Task: estimate the r²SCAN result for Tm2Fe2Si2C (C2/m).
Answer: volume 15 Å³/atom

Task: estimate the r²SCAN result for tetragonal YRu₂Zn₂B (P4/mmm, no. 123).
Answer: permittivity at 633 nm (ε1) 6.0 and permittivity at 633 nm (ε2) 15

Task: estimate the r2SCAN+rVV10 result for monoclinic K₃AcBr₆ (P2₁/c, no. 14).
Answer: nearest neighbours (Ac–Br) 3.02 Å and nearest neighbours (K–Br) 3.17 Å

Task: estimate the r²SCAN result for rhombohedral La₄RhAgAu₂ (R-3m, no. 166).
Answer: nearest neighbours (La–Rh) 2.97 Å, nearest neighbours (La–Au) 3.12 Å and nearest neighbours (La–Ag) 3.32 Å

Q: What does r²SCAN give for monoclinic calcium dioxide (CaO₂) (C2/c, no. 15)?
A: The electron density of states mass is 3.7 m_e, the effective density of conduction states at 300 K is 1.8e+20 per cm³, the distance to the next conduction band is 0.82 eV, the hole mass is 1.5 m_e, the hole density of states mass is 1.7 m_e and the effective density of valence states at 300 K is 5.7e+19 per cm³.

Task: estimate the r²SCAN result for Yb6NpO12 (R-3).
Answer: mean electron mass 23.00 m_e

Task: estimate the r²SCAN result for orthorhombic Nb₄Fe₃Si₅ (Amm2, no. 38).
Answer: states at the Fermi level per eV per atom of its element (Nb 4d) 0.47, states at the Fermi level per eV per atom of its element (Fe 3d) 0.74 and states at the Fermi level per eV per atom of its element (Si 3p) 0.072

Task: estimate the r²SCAN result for tetragonal LaAu₃In₄ (P4/mmm, no. 123).
Answer: unscreened plasma energy of free electrons 5.44 eV, least unscreened plasma energy over polarisations 3.83 eV, lowest plasmon 11.06 eV, plasmonic quality −ε1/ε2 at 633 nm 0.21, sunlight absorbed by an opaque piece 34 % and daylight through a 10 nm film 20 %

Q: What does r²SCAN give for tetragonal CaEuH₂Br₂ (P4mm, no. 99)?
A: The magnetisation is 0.67 T.

Task: estimate the r²SCAN result for tetragonal La₂AgAu₃Sn₄ (P-4m2, no. 115).
Answer: unscreened plasma energy of free electrons 4.10 eV, least unscreened plasma energy over polarisations 3.21 eV, lowest plasmon 12.09 eV, plasmonic quality −ε1/ε2 at 633 nm 0.00, sunlight absorbed by an opaque piece 42 % and daylight through a 10 nm film 22 %

Q: What does r²SCAN give for CsB5O8 (Pnma)?
A: The calculated band gap is 6.8 eV.

Q: What does r²SCAN give for orthorhombic MgPtZn (Cmcm, no. 63)?
A: The states at Fermi level with spin-orbit coupling is 0.35 per eV per atom and the cohesive energy with spin-orbit coupling is 3.40 eV/atom.

Task: estimate the r²SCAN result for cubic SrRh₃C (Pm-3m, no. 221).
Answer: field gradient Vzz (Sr) 0.00 ×10²¹ V/m², field gradient Vzz (Rh) 0.15 ×10²¹ V/m², field gradient's asymmetry (Rh) 0.00 and field gradient Vzz (C) 0.00 ×10²¹ V/m²

Q: What does r2SCAN+U give for orthorhombic Mg₁₄CoMnO₁₆ (Pmmm, no. 47)?
A: The calculated band gap is 2.4 eV.

Q: What does r²SCAN give for Er2Al (Pnma)?
A: The mean Bader charge (Er) is 1.02 e and the mean Bader charge (Al) is -2.04 e.

Q: What does r2SCAN+rVV10 give for monoclinic Ac₄AuI₅ (C2/m, no. 12)?
A: The mean Bader charge (Au) is -2.69 e, the mean Bader charge (Ac) is 1.67 e and the mean Bader charge (I) is -0.80 e.